{"formula": "monoclinic Nb₂Se (niobium selenide)", "sg": "C2/m, No. 12", "case": "600 K", "xc": "r²SCAN", "phonon frequency below which 50% of the heat is carried [cm⁻¹]": 70, "phonon frequency below which 90% of the heat is carried [cm⁻¹]": 147}
{"formula": "monoclinic Ba₂YAlO₅ (barium yttrium aluminum oxide)", "sg": "P2₁/c, No. 14", "case": "600 K", "xc": "r²SCAN", "cubic force at classical thermal amplitudes (% of harmonic)": 21, "four-phonon percentage of the total scattering rate of heat-carrying phonons": 20, "percent of lattice heat conduction due to interband phonon tunneling": 46}
{"formula": "orthorhombic BaSrMgAsP", "sg": "Cmc2₁, No. 36", "case": "p-type carriers", "xc": "HSE06+SOC", "Seebeck coefficient at room temperature and a carrier concentration of 1e+18 cm⁻³ [μV/K]": 472, "Seebeck coefficient at room temperature and a carrier concentration of 1e+19 cm⁻³ [μV/K]": 283, "Seebeck coefficient at room temperature and a carrier concentration of 1e+20 cm⁻³ [μV/K]": 135, "Seebeck coefficient at room temperature and a carrier concentration of 1e+21 cm⁻³ [μV/K]": 40}
{"formula": "olivine-type NaHoGeO₄", "case": "300 K", "xc": "r²SCAN", "lattice thermal conductivity κL of an individual 100 nm crystallite along the a axis [W/m-K]": 2.5, "κL along b in a single 100 nm grain [W/m-K]": 4.0, "intragranular κ_lat along the c axis (grain size 100 nm) [W/m-K]": 2.8}